(10-10) Y3CuAl3Ge2 surface (space group P-62m), 18.1 Å film | GGA-PBEsol | surface energy per unit area 1.26 J/m^2
(1 1 0) BaAg3Sb2 surface (space group C2/m), 13.2 Å film | HISS (remark: doubtful: it includes the strain energy of another functional's geometry) | surface energy per unit area 0.56 J/m^2